First-principles data

According to r2SCAN+rVV10, Cmcm Sr3Sn2O7(100) on Pa-3 PtAs2(110) has a work of separation W_sep of 0.68 J m⁻², a shortest distance across the interface of 1.86 angstrom and an interfacial dipole of -2.43 eV.

At the r2SCAN+rVV10 level, Ge(110) on a ZnSnAs₂(110) substrate shows an ideal work of separation of 1.92 J m⁻², a minimum film–substrate interatomic distance of 2.43 angstrom and an interfacial dipole of 0.16 eV.

At the r2SCAN+rVV10 with HSE06 band edges level, CdCN₂(01-12)/GaSb(100) shows a ΔEv (CdCN₂ relative to GaSb) of -2.17 eV and a ΔEc (CdCN₂ relative to GaSb) of 0.82 eV.

At the r2SCAN level, the interface between Eu and 3C-SiC(110) shows an interfacial energy γ of 0.99 J m⁻².